Simulation summary

Calculations on MgSn<sub>2</sub> (I4<sub>1</sub>/amd) with r2SCAN yield an atomic volume of 25.3 Å3/atom. Calculations on Na21Ba14CaN6 (C2/m) with r2SCAN yield an atomic volume of 40.7 Å3/atom. Calculations on Fe2NiPt (I4/mmm) with r2SCAN yield an atomic volume of 12.6 Å3/atom. Calculations on Ti<sub>2</sub>RhCu<sub>3</sub> (Fddd) with r2SCAN yield an atomic volume of 13.5 Å3/atom. With r2SCAN, we obtain for Cu<sub>2</sub>AgZn<sub>6</sub> (C2/m) an atomic volume of 13.7 Å3/atom. With r2SCAN, we obtain for Rh<sub>9</sub>Ir<sub>2</sub>Zn (P4/mmm) an atomic volume of 13.8 Å3/atom. With r2SCAN, we obtain for Ni<sub>5</sub>Rh<sub>4</sub>Zn (C2/m) an atomic volume of 12.3 Å3/atom. Calculations on KSrZn<sub>2</sub>F<sub>8</sub> (I-4) with r2SCAN yield an atomic volume of 15.1 Å3/atom. Calculations on Na<sub>3</sub>AlCr<sub>2</sub>Se<sub>6</sub> (C2/m) with r2SCAN yield an atomic volume of 20.8 Å3/atom. Calculations on LaHfZn<sub>17</sub> (R3m) with r2SCAN yield an atomic volume of 15.4 Å3/atom. With r2SCAN, we obtain for Ta<sub>6</sub>VFe<sub>5</sub> (Cmmm) an atomic volume of 14.6 Å3/atom. Calculations on Sr2PtAg3Sn4 (P-4m2) with r2SCAN yield an atomic volume of 25.0 Å3/atom.